crystal	space group	theory	remark	formation energy [eV/atom]
Bi1 Sb1 Ti2	R-3m	rSCAN	doubtful: it includes the strain energy of another functional's geometry	-0.21
Si1 Ti3	Pm-3n	MS-B86bl	-	-0.42
C2 Hf1 Zr2	Immm	r2SCAN meta-GGA	-	-0.88
Al5NAs2Bi2	R3m	N12	-	0.13